WCu<sub>3</sub> intermetallic (space group Fm-3m, No. 225) by DFT-PBEsol -> N(E) within ~0.2 eV of E<sub>F</sub> 0.599 states/eV per atom, average v<sub>F</sub> 3.400 10⁵ m/s
Nb<sub>2</sub>Al intermetallic (space group I4/mmm, No. 139) by DFT-PBEsol -> N(E) within ~0.2 eV of E<sub>F</sub> 1.043 states/eV per atom, average v<sub>F</sub> 2.856 10⁵ m/s, modulus of rigidity (Hill average) 56.08 GPa, Young's modulus (Voigt–Reuss–Hill average) 150.7 GPa, C<sub>11</sub> 225.5 GPa, C<sub>12</sub> 146.8 GPa